Compound; Space group; Case; Theory; Remark; Result
4H-SiC; P63mc; S on C's site next to interstitial C; HSE; S_C–C_i(+2) is lower with its parts further apart; pairing energy (> 0 is attractive) for (S_C-C_i)^{2+} formed from S_C^{2+} + C_i^{0} -0.64 eV
bixbyite diindium trioxide; -; F_O–H_i center; r²SCAN; -; pairing energy (> 0 is attractive) for (F_O-H_i)^{2+} formed from F_O^{+} + H_i^{+} -0.31 eV
hafnon (hafnium(IV) silicate); -; N_O–Si_Hf center; PBE0; N_O–Si_Hf(+4) may not be converged; pairing energy (> 0 is attractive) for (N_O-Si_Hf)^{4+} formed from N_O^{4+} + Si_Hf^{0} 3.59 eV
rhombohedral lanthanum aluminium oxide; -; V_Al–V_O center; r²SCAN; the host may rearrange around v_Al–v_O(+2); pairing energy (> 0 is attractive) for (V_Al-V_O)^{2+} formed from V_Al^{0} + V_O^{2+} 1.66 eV
indium gallium zinc oxide (InGaZnO4); #10; Hf_In–Hf_In center, ordered alloy structure; PBE0; -; pairing energy (> 0 is attractive) for (Hf_In-Hf_In)^{2+} formed from Hf_In^{+} + Hf_In^{+} 0.04 eV
cubic gallium monoarsenide; -; Zn_Ga–V_As center; r²SCAN; v_As can rearrange into a lower defect; "pairing energy (> 0 is attractive) for (Zn_Ga-V_As)^{2+} formed from Zn_Ga^{-} + V_As^{3+} 1.16 eV; pairing energy (> 0 is attractive) for (Zn_Ga-V_As)^{0} formed from Zn_Ga^{-} + V_As^{+} 0.70 eV"
wurtzite GaN; P63mc; Ca on Ga's site next to interstitial F; r²SCAN; "Ca_Ga–F_i can rearrange into a lower defect; F_i can rearrange into a lower defect"; "pairing energy (> 0 is attractive) for (Ca_Ga-F_i)^{-} formed from Ca_Ga^{-} + F_i^{0} 0.98 eV; pairing energy (> 0 is attractive) for (Ca_Ga-F_i)^{2-} formed from Ca_Ga^{-} + F_i^{-} 0.26 eV"
α-quartz silicon(IV) oxide; #154; Al_Si–H_i center; HSE; -; "pairing energy (> 0 is attractive) for (Al_Si-H_i)^{+} formed from Al_Si^{0} + H_i^{+} 0.64 eV; pairing energy (> 0 is attractive) for (Al_Si-H_i)^{0} formed from Al_Si^{-} + H_i^{+} 1.79 eV"
CaF2; Fm-3m; Na on Ca's site next to Y on Ca's site; PBE0; "the host may rearrange around Na_Ca–Y_Ca(-2); the host may rearrange around Y_Ca(-1)"; pairing energy (> 0 is attractive) for (Na_Ca-Y_Ca)^{2-} formed from Na_Ca^{-} + Y_Ca^{-} -0.30 eV
α-aluminum(III) oxide; -; Si_Al–V_Al center; HSE; "Si_Al–v_Al can rearrange into a lower defect; v_Al can rearrange into a lower defect"; "pairing energy (> 0 is attractive) for (Si_Al-V_Al)^{+} formed from Si_Al^{+} + V_Al^{0} 0.73 eV; pairing energy (> 0 is attractive) for (Si_Al-V_Al)^{0} formed from Si_Al^{+} + V_Al^{-} 1.06 eV; pairing energy (> 0 is attractive) for (Si_Al-V_Al)^{-} formed from Si_Al^{+} + V_Al^{2-} 1.37 eV; pairing energy (> 0 is attractive) for (Si_Al-V_Al)^{2-} formed from Si_Al^{+} + V_Al^{3-} 1.62 eV"
β-gallium sesquioxide; -; C_O–Fe_Ga center; PBE0; "the host may rearrange around C_O–Fe_Ga(+5); C_O–Fe_Ga(+5) may not be converged"; pairing energy (> 0 is attractive) for (C_O-Fe_Ga)^{5+} formed from C_O^{4+} + Fe_Ga^{+} 1.28 eV
monoclinic ZrO2; P21/c; Ga on Zr's site next to N on O's site; PBE0; "Ga_Zr–N_O(+6) may not be converged; the host may rearrange around Ga_Zr(+1)"; pairing energy (> 0 is attractive) for (Ga_Zr-N_O)^{6+} formed from Ga_Zr^{+} + N_O^{5+} 2.20 eV
monoclinic hafnium(IV) oxide; -; Lu_Hf–Sr_Hf center; PBE0; -; pairing energy (> 0 is attractive) for (Lu_Hf-Sr_Hf)^{3-} formed from Lu_Hf^{-} + Sr_Hf^{2-} -0.37 eV
wurtzite ZnO; P63mc; Na on Zn's site next to a vacancy of O; PBE0; a level of Na_Zn may be missing; "pairing energy (> 0 is attractive) for (Na_Zn-V_O)^{+} formed from Na_Zn^{-} + V_O^{2+} 1.32 eV; pairing energy (> 0 is attractive) for (Na_Zn-V_O)^{-} formed from Na_Zn^{-} + V_O^{0} 0.24 eV"
beta-Si3N4; P63/m; Al on Si's site next to interstitial O; HSE; the host may rearrange around O_i(-2); pairing energy (> 0 is attractive) for Fermi level in the middle of the gap -0.43 eV
hexagonal boron nitride; -; Al_B–B_N center; HSE; -; "pairing energy (> 0 is attractive) for Fermi level in the middle of the gap 0.71 eV; pairing energy (> 0 is attractive) for neutral pair from neutral constituents 0.71 eV"
diamond cubic elemental silicon; -; B_Si–Se_Si center; r²SCAN; -; "pairing energy (> 0 is attractive) for (B_Si-Se_Si)^{+} formed from B_Si^{-} + Se_Si^{2+} 0.72 eV; pairing energy (> 0 is attractive) for (B_Si-Se_Si)^{0} formed from B_Si^{-} + Se_Si^{+} 0.40 eV"
2H-moly disulfide; -; F_S–H_i center; HSE; -; "pairing energy (> 0 is attractive) for Fermi level at the valence band maximum -0.11 eV; pairing energy (> 0 is attractive) for Fermi level in the middle of the gap 0.90 eV; pairing energy (> 0 is attractive) for Fermi level at the conduction band minimum 1.16 eV; pairing energy (> 0 is attractive) for neutral pair from neutral constituents 1.13 eV"
rutile GeO2; P42/mnm; N on O's site next to N on O's site; HSE; -; "pairing energy (> 0 is attractive) for Fermi level in the middle of the gap -0.01 eV; pairing energy (> 0 is attractive) for Fermi level at the conduction band minimum -0.22 eV; pairing energy (> 0 is attractive) for neutral pair from neutral constituents -0.01 eV"
α-tin(II) oxide; #129; K_Sn–V_O center; HSE; -; pairing energy (> 0 is attractive) for (K_Sn-V_O)^{+} formed from K_Sn^{-} + V_O^{2+} 0.73 eV
w-aluminium nitride; -; C_N–Ti_Al center; PBE0; C_N–Ti_Al(+4) may not be converged; pairing energy (> 0 is attractive) for (C_N-Ti_Al)^{4+} formed from C_N^{3+} + Ti_Al^{+} -0.82 eV
hexagonal lanthanum sesquioxide; #164; Hf_La–V_La center; r²SCAN; the host may rearrange around v_La(-1); pairing energy (> 0 is attractive) for (Hf_La-V_La)^{0} formed from Hf_La^{+} + V_La^{-} 0.98 eV
cuprite (red copper oxide); -; Cl_O–Zn_Cu center; HSE; Cl_O–Zn_Cu(+2) is lower with its parts further apart; pairing energy (> 0 is attractive) for (Cl_O-Zn_Cu)^{2+} formed from Cl_O^{+} + Zn_Cu^{+} -0.83 eV
hafnium zirconate (HfZrO4); #7; Sc_Hf–Y_Hf center, ordered alloy structure; PBE0; "the host may rearrange around Sc_Hf–Y_Hf(+2); the host may rearrange around Sc_Hf(+1); the host may rearrange around Y_Hf(+1)"; pairing energy (> 0 is attractive) for (Sc_Hf-Y_Hf)^{2+} formed from Sc_Hf^{+} + Y_Hf^{+} 0.63 eV
zincblende indium monophosphide; #216; Sn_In–Zn_In center; r²SCAN; -; pairing energy (> 0 is attractive) for (Sn_In-Zn_In)^{0} formed from Sn_In^{+} + Zn_In^{-} 0.29 eV
zincblende SiGe; #216; Ga_Si–Ga_Si center, ordered alloy structure; HSE; -; "pairing energy (> 0 is attractive) for (Ga_Si-Ga_Si)^{0} formed from Ga_Si^{-} + Ga_Si^{-} + 2 h⁺ 0.10 eV; pairing energy (> 0 is attractive) for (Ga_Si-Ga_Si)^{-} formed from Ga_Si^{-} + Ga_Si^{-} + h⁺ 0.00 eV; pairing energy (> 0 is attractive) for (Ga_Si-Ga_Si)^{2-} formed from Ga_Si^{-} + Ga_Si^{-} -0.31 eV"
MgO; Fm-3m; B on Mg's site next to Ti on Mg's site; r²SCAN; B_Mg–Ti_Mg can rearrange into a lower defect; "pairing energy (> 0 is attractive) for (B_Mg-Ti_Mg)^{3+} formed from B_Mg^{+} + Ti_Mg^{2+} 0.09 eV; pairing energy (> 0 is attractive) for (B_Mg-Ti_Mg)^{2+} formed from B_Mg^{+} + Ti_Mg^{+} 0.14 eV; pairing energy (> 0 is attractive) for (B_Mg-Ti_Mg)^{+} formed from B_Mg^{+} + Ti_Mg^{0} 0.22 eV; pairing energy (> 0 is attractive) for (B_Mg-Ti_Mg)^{0} formed from B_Mg^{0} + Ti_Mg^{0} 0.18 eV; pairing energy (> 0 is attractive) for (B_Mg-Ti_Mg)^{-} formed from B_Mg^{-} + Ti_Mg^{0} 0.86 eV"
cubic scandium sesquioxide; -; V_O–H_i center; HSE; the atom fills the vacancy; "pairing energy (> 0 is attractive) for (V_O-H_i)^{+} formed from V_O^{2+} + H_i^{-} 2.86 eV; pairing energy (> 0 is attractive) for (V_O-H_i)^{0} formed from V_O^{+} + H_i^{-} 1.18 eV"
wurtzite beryllium monoxide; -; V_O–H_i center; HSE; -; "pairing energy (> 0 is attractive) for Fermi level at the valence band maximum -1.13 eV; pairing energy (> 0 is attractive) for neutral pair from neutral constituents 2.71 eV"